DFT results

NpSi (Cmcm); r²SCAN; electric field gradient V_zz at Si -3.09 ×10²¹ V/m²; electric field gradient asymmetry η at the silicon nucleus 0.73
ZrTiMo (Imma); r²SCAN; Ti quadrupolar coupling constant C_Q (absolute value) 14.3 MHz; highest ν_NQR(Ti) 2.83 MHz; electric field gradient V_zz at Mo 10.3 ×10²¹ V/m²; electric field gradient asymmetry η at the molybdenum nucleus 1; Mo quadrupolar coupling constant C_Q (absolute value) 5.50 MHz; highest ν_NQR(Mo) 1.46 MHz
HgInUBr₆ (P3̄1c); r2SCAN+U; basal-plane hole effective mass 3.6 m_e; hole mass parallel to the c-axis 12 m_e
RbCuCoSe3 (P21/m); r²SCAN; Cu quadrupolar coupling constant C_Q (absolute value) 18.8 MHz; highest ν_NQR(Cu) 10.3 MHz; electric field gradient V_zz at Co 1.31 ×10²¹ V/m²; electric field gradient asymmetry η at the cobalt nucleus 0.05; Co quadrupolar coupling constant C_Q (absolute value) 13.3 MHz; highest ν_NQR(Co) 2.85 MHz